First-principles data

HfZrO4 (hafnium zirconate) [Pc], defect pair of aluminum at the zirconium position and hydrogen at an interstitial site, spin state with total moment 1 μB for defect charge -1 and 0 μB for defect charge -2, metastable form of the defect at charge -2 / HSE06 hybrid DFT (remark: one charge is never the lowest (negative U); such barriers missed their lab check, and real ones can be far lower) / classical capture barrier from the configuration-coordinate curves (electron capture at charge -1) 0.16 eV
c-diindium trioxide, defect pair of molybdenum at the indium position and a missing indium atom, In sites with 6 O ligands, mean bond length 2.18 Å, and 6 O ligands, mean bond length 2.19 Å, net spin moment 1 μB when the charge is +1 and 0 μB when it is 0 / DD-r²SCAN (remark: one charge is never the lowest (negative U); the host also self-traps holes; from an extrapolated curve; such barriers missed their lab check, and real ones can be far lower) / classical capture barrier from the configuration-coordinate curves (hole capture at charge 0) 0.07 eV